Simulation summary

Formula & Space group & Case & Functional & Remark & Result \\
\hline
Ru & P63/mmc & cleavage through a sheet of Cu on Ru sites in the (0001) plane, 3.95 Cu per nm² or 1 per 4 primitive cells of the plane, neutral cell, cut between atomic planes 2.13 Å apart & PBEsol on rescaled r2SCAN geometries & not checked against measurements & change in work of separation per Cu solute atom vs. the undoped crystal, without surface relaxation -1.12 eV; critical stress σc for rigid cleavage, estimated at the r²SCAN peak-stress opening 37.7 GPa; relative change in peak traction compared with the pure crystal, estimated at the r2SCAN peak opening -10.4 % \\
Co & #194 & (0001) cleavage with Cu replacing Co atoms at the fracture plane, 4.78 Cu per nm² or 1 per 4 primitive cells of the plane, neutral cell, cut between atomic planes 1.98 Å apart & RPBE on rescaled PBEsol geometries & not checked against measurements & change in work of separation per Cu solute atom vs. the undoped crystal, without surface relaxation -0.37 eV; ideal cleavage strength (rigid separation, estimated at the opening where the PBEsol stress peaks) 27.5 GPa; relative change in cohesive strength vs. the pure crystal (estimated at the separation where the PBEsol traction peaks) -5.0 % \\
Ag & Fm-3m & cleavage through a sheet of Cu on Ag sites in the (111) plane, 3.42 Cu per nm² or 1 per 4 primitive cells of the plane, neutral cell, cut between atomic planes 2.37 Å apart & RPBE on rescaled r2SCAN geometries & not checked against measurements & change in work of separation per Cu solute atom vs. the undoped crystal, without surface relaxation 0.19 eV; critical stress σc for rigid cleavage, estimated at the r²SCAN peak-stress opening 9.44 GPa; relative change in peak traction compared with the pure crystal, estimated at the r2SCAN peak opening 8.3 % \\